Simulation summary

Au (R-3m)
functional: r²SCAN
near-Fermi-level density of states (DOS, window half-width ≈ 0.2 eV): 0.279 states/eV per atom
Fermi velocity averaged over the Fermi surface: 13.63 10⁵ m/s